{"compound": "LiPO3", "space_group": "Ama2", "method": "r2SCAN+rVV10", "remark": "without LO-TO splitting", "top zone-centre optical mode [cm⁻¹]": 1267}
{"compound": "cubic CsIO3", "space_group": "I-43m", "method": "r2SCAN+rVV10", "effective mass of electrons [m_e]": 0.61}
{"compound": "CaGa3", "space_group": "I41/amd", "method": "r2SCAN+rVV10", "crystallographic density Dx [g/cm³]": 5.05, "energy relative to competing phases [meV/atom]": 2, "cohesive energy [eV atom⁻¹]": 3.32, "density of states at the Fermi level [per eV per atom]": 0.26}
{"compound": "rhombohedral Mo2CuBe3", "space_group": "R-3m", "method": "r2SCAN with the coupling to phonons", "r2SCAN Sommerfeld coefficient [mJ/(mol K²)]": 8.09}
{"compound": "tetragonal Zr4RhAs", "space_group": "I422", "method": "r2SCAN+rVV10", "net magnetic moment μ [Bohr magnetons per atom]": 0.00}
{"compound": "monoclinic Zn(HCO2)(OH)", "space_group": "Cc", "method": "r2SCAN, of the electrons alone, at long wavelengths", "refractive index (RI)": 1.632, "optical birefringence": 0.167}
{"compound": "cubic Hg3Te2Cl2", "space_group": "I213", "method": "r2SCAN+rVV10", "crystallographic density Dx [g/cm³]": 7.63, "energy relative to competing phases [meV/atom]": -59, "cohesive energy [eV atom⁻¹]": 1.96, "experiment": "density 7.12 g/cm³ (powder)"}
{"compound": "orthorhombic Cs2ZrSeCl4", "space_group": "Cmcm", "method": "DFT (r2SCAN)", "remark": "without LO-TO splitting", "top zone-centre optical mode [cm⁻¹]": 302}